Calculated properties

When the initial uptake of tricarbonyl(trimethylenemethane)ruthenium after the inhibitor (dimethylamino)trimethylsilane (100 Pa; a layer with a one-molecule gap in each cell wherever it stays) on amorphous Si3N4 with 4.3 NH2 and 4.3 NH per nm² versus amorphous SiO2 with 4.1 OH per nm² (precursor at 10 Pa) is calculated with transition-state theory on HSE06-D3(BJ)//r2SCAN+rVV10 (no better than guessing on published processes) (remark: r2SCAN+rVV10 missed its lab check on sticking probabilities; first steps on ideal surfaces, not a film's selectivity; one patch of a glass that a learned potential made; the limits are for a further step that takes 1 s or no time; the reference surface relaxed to a lower form; the slab has a lower form; this approach missed its lab check on selectivity; uptake on SiO2 is rough), the lower limit of the base-10 logarithm of the rate of uptake on Si3N4 relative to that on SiO2 at 150 °C is 6.8, the lower limit of the base-10 logarithm of the rate of uptake on Si3N4 relative to that on SiO2 at 250 °C is 3.8, the upper limit of the common logarithm of the ratio of the uptake rate on Si3N4 to that on SiO2 at 150 °C is 10.2 and the upper limit of the common logarithm of the ratio of the uptake rate on Si3N4 to that on SiO2 at 250 °C is 9.8.